| formula | symmetry | system | functional | remark | result |
|---|---|---|---|---|---|
| non-crystalline HfO2 carrying 6.7 OH per nm² of surface | - | N atom (bonded to 2 C and Zr; accepting an H bond from O) of intact adsorbed Zr(NMe2)4, coverage 0.84 × 10¹⁴ cm⁻² | PBEsol ΔSCF on r2SCAN+rVV10 geometries | not checked against measurements; one small patch, and a learned potential made the glass; at best metastable, as a reacted form is lower; a bond of the surface opens | N 1s core-electron binding energy shift (ΔCEBE) from N attached to 2 C and one Zr in gaseous Zr(N(CH3)2)4 -0.27 eV |
| dried amorphous SiO2 surface with strained, exposed Si and a free OH density of 1.4 nm⁻² | - | N atom (bonded to H and 2 Si, and to Si of the surface) of intact adsorbed SiMe3(NHSiMe3), coverage 0.69 × 10¹⁴ cm⁻² | r2SCAN ΔSCF on r2SCAN+rVV10 geometries | not checked against measurements; one small patch, and a learned potential made the glass; the surface is metastable, as it has a lower form | core-level N 1s binding-energy shift (relative to N bonded to H and 2 Si in gaseous SiMe3(NHSiMe3)) 2.22 eV; initial-state part of the N 1s shift (relative to N bonded to H and 2 Si in gaseous SiMe3(NHSiMe3)) 3.15 eV; final-state (screening) part of the N 1s shift (relative to N bonded to H and 2 Si in gaseous SiMe3(NHSiMe3)) -0.93 eV |
| beta-silicon nitride | P63/m | complex formed by carbon on the silicon site and phosphorus on the silicon site, charge -3, atom: N with 1 P at 1.53 Å and 1 Si at 1.64 Å, 1.5 Å from the defect | PBEsol ΔSCF on r2SCAN geometries | such values missed their lab check | N 1s BE shift referenced to the same crystallographic site in the pristine host -2.94 eV; N 1s core-level binding energy shift relative to the average over N sites in the perfect crystal -2.84 eV |
| silicon-I | - | nitrogen interstitial defect, charge +1, atom: N with 3 Si at 1.70 to 1.78 Å, part of the defect | HSE06 ΔSCF on r2SCAN geometries | such values missed their lab check; one k-point can split like atoms by about 0.3 eV | N 1s XPS chemical shift vs. N on the Si site (q = -1) 0.65 eV |
| wurtzite aluminum nitride | - | complex formed by silicon on the aluminum site and a nitrogen self-interstitial, charge 0, atom: N with 1 N at 1.47 Å, 1 Si at 1.65 Å and 3 Al at 2.02 to 2.15 Å, part of the defect | PBEsol ΔSCF on r2SCAN geometries | such values missed their lab check | binding-energy shift of the N 1s photoemission peak from its position in the defect-free material 0.71 eV |